Crystal  System  Theory  Remark  Result
methylated amorphous SiO2 (a model of SiOCH), with 2.8 Si-CH3 and 1.4 OH per nm²  reaction O-H* + RuCpEt(CO)2 → O-RuEt(CO)2* + CpH (RuCpEt(CO)2 = dicarbonyl(cyclopentadienyl)(ethyl)ruthenium), 1.45 nm² cell, gas at 10 Pa  transition-state theory on rev-vdW-DF2//r2SCAN+rVV10  this method missed its lab check on sticking probabilities; one patch of a glass that a learned potential made; the slab may have a lower form  log10 of the net rate per site in s⁻¹ at 150 °C, ignoring competing reactions -10.1; log10 of the net rate per site in s⁻¹ at 250 °C, ignoring competing reactions -7.6; log10 of the net rate per site in s⁻¹ at 350 °C, ignoring competing reactions -6.3; log10 of the net rate per site in s⁻¹ at 450 °C, ignoring competing reactions -5.5
NH₂/NH-terminated amorphous Si₃N₄ (4.3 NH₂/nm², 4.3 NH/nm²)  reaction WF6 → WF5* + F* at a full inhibitor layer of acetylacetone (enol) (bound by Hacac + NH2* → C5H7O2* + NH3; 3.4 per nm²), A = 1.16 nm², P = 10 Pa  transition-state theory on r2SCAN+rVV10  not checked against measurements; from a constrained structure, not a true saddle; its edge-sharing tetrahedra may be unusually reactive; one patch of a glass that a learned potential made; the product can fall back, so it assumes a further step that takes 1 s; the slab has a lower form; with estimated vibrations  log10 of the net rate per site in s⁻¹ at 250 °C, ignoring competing reactions -14.4; log10 of the net rate per site in s⁻¹ at 400 °C, ignoring competing reactions -13.9; log10 of the net rate per site in s⁻¹ at 550 °C, ignoring competing reactions -13.6
W(110) (clean surface)  reaction Hf(NO3)4 → HfN4O12* (with its ring open) at a full inhibitor layer of butanethiol (bound by BuSH → C4H9* + S* + ½ H2; 2.7 per nm²), less one molecule per cell,, A = 1.48 nm², P = 10 Pa  transition-state theory on rev-vdW-DF2//r2SCAN+rVV10  not checked against measurements; a higher saddle may lie on the way; an upper limit; with estimated vibrations  log10 of the net rate per site in s⁻¹ at 150 °C, ignoring competing reactions 4.1; log10 of the net rate per site in s⁻¹ at 250 °C, ignoring competing reactions 4.0; log10 of the net rate per site in s⁻¹ at 350 °C, ignoring competing reactions 4.0
Ru(0001) (clean surface)  reaction AlMe2(OiPr) → AlMe(OiPr)* + Me* (AlMe2(OiPr) = isopropoxodimethylaluminium) at a full inhibitor layer of aniline (bound by aniline → C6H6N* + ½ H2; 1.9 per nm²), less one molecule per cell,, A = 1.57 nm², P = 10 Pa  transition-state theory on r2SCAN+rVV10  not checked against measurements; from a constrained structure, not a true saddle; the product can fall back, so it assumes a further step that takes 1 s; with estimated vibrations  log10 of the net rate per site in s⁻¹ at 150 °C, ignoring competing reactions 2.0; log10 of the net rate per site in s⁻¹ at 250 °C, ignoring competing reactions 1.6; log10 of the net rate per site in s⁻¹ at 350 °C, ignoring competing reactions 1.3
pristine (100) surface of TiN  reaction Mo(PhEt)2 → Mo(PhEt)* + PhEt* (Mo(PhEt)2 = bis(ethylbenzene)molybdenum) at a full inhibitor layer of butylphosphonic acid (bound by BuPO3H2 → PC4H10O3* + ½ H2; 5.6 per nm²), A = 1.78 nm², P = 10 Pa  transition-state theory on optB88-vdW//r2SCAN+rVV10  not checked against measurements; a surface atom is drawn up, over an unknown barrier; from a constrained structure, not a true saddle; its electronic state is in doubt; the final products' energy is unknown; the inhibitors move aside, over an unknown barrier; with estimated vibrations  log10 of the net rate per site in s⁻¹ at 150 °C, ignoring competing reactions -123.8; log10 of the net rate per site in s⁻¹ at 250 °C, ignoring competing reactions -100.5; log10 of the net rate per site in s⁻¹ at 350 °C, ignoring competing reactions -84.6
amorphous HfO₂ with 6.7 OH/nm²  reaction butanal → butanal* (bound by its C and its O), A = 1.19 nm², P = 10 Pa  transition-state theory on r2SCAN+rVV10  this method missed its lab check on sticking probabilities; one patch of a glass that a learned potential made; the product can fall back, so it assumes a further step that takes 1 s; with estimated vibrations  log10 of the net rate per site in s⁻¹ at 150 °C, ignoring competing reactions -3.9; log10 of the net rate per site in s⁻¹ at 250 °C, ignoring competing reactions -5.6; log10 of the net rate per site in s⁻¹ at 350 °C, ignoring competing reactions -6.9; log10 of the net rate per site in s⁻¹ at 450 °C, ignoring competing reactions -7.8
amorphous Al₂O₃ with 7.2 OH/nm²  reaction O-H* + GaMe3 → O-GaMe2* + CH4 (GaMe3 = trimethylgallium) at a full inhibitor layer of (dimethylamino)trimethylsilane (bound by SiMe3(NMe2) + H* → SiC3H9* + C2H7N; 2.7 per nm²), less one molecule per cell,, A = 1.11 nm², P = 10 Pa  transition-state theory on ωB97M-V//r2SCAN+rVV10  not checked against measurements; one patch of a glass that a learned potential made; the slab has a lower form; with estimated vibrations  log10 of the net rate per site in s⁻¹ at 150 °C, ignoring competing reactions 4.4; log10 of the net rate per site in s⁻¹ at 250 °C, ignoring competing reactions 4.3; log10 of the net rate per site in s⁻¹ at 350 °C, ignoring competing reactions 3.8
Cu(111) (clean surface)  reaction HfCp(NMe2)3 → Hf(C5H5)(NMe2)2* + NMe2* (HfCp(NMe2)3 = (cyclopentadienyl)tris(dimethylamido)hafnium) at a full inhibitor layer of acetylacetone (enol) (bound by Hacac → C5H7O2* + ½ H2; 2.7 per nm²), less one molecule per cell,, A = 1.48 nm², P = 10 Pa  transition-state theory on rev-vdW-DF2//r2SCAN+rVV10  not checked against measurements; an unconfirmed saddle; the inhibitors move aside, over an unknown barrier; the product can fall back, so it assumes a further step that takes 1 s; with estimated vibrations  log10 of the net rate per site in s⁻¹ at 150 °C, ignoring competing reactions -21.8; log10 of the net rate per site in s⁻¹ at 250 °C, ignoring competing reactions -20.9; log10 of the net rate per site in s⁻¹ at 350 °C, ignoring competing reactions -20.3